crystal; space group; system; functional; DOS near E_F (about ±0.4 eV) [states/eV per atom]
In6Ga2N5As3; P3m1; -; r2SCAN; 0.096
strontium arsenide (Sr5As3); P6_3/mcm, No. 193; -; HSE06; 0.203
Zr3Cu4Ge2; P31m; Li substituting for Cu (9-fold site), 1 in 12; r2SCAN; 0.368
titanium vanadium molybdenum nitride (TiV2MoN4); P3m1, No. 156; Va_Mo[0], 32-atom host supercell; HSE06; 0.347
1T-PdSe2; P-3m1; neutral Pd vacancy, 27-atom cell; SOGGA; 0.465
intermetallic Sr2Ag3Zn4Sn; C222, No. 21; -; HSE06; 0.390
hafnium carbide (Hf7C3); R-3m, No. 166; Va_Hf[0] (site 1 of 4), 30-atom host supercell; mTASK; 0.511
Ba2CuO2F2; I4/mmm; neutral Ba-on-Cu antisite, 35-atom cell; HSE06; 0.059